First-principles data

pristine am-Al2O3 surface, S atom (in C2H5S; bonded to C, and to Al of the surface) of reacted EtSH (split into C2H5S (on Al) and H (on O)), adsorbate coverage of 0.90 per nm² by r2SCAN+rVV10 (remark: one small patch, and a learned potential made the glass; other products may be lower) → r(S-C) 1.84 Å, S–Al(surf) bond length 2.20 Å, height z (z = 0 at the top heavy atom of the adsorbate-free surface) 2.0 Å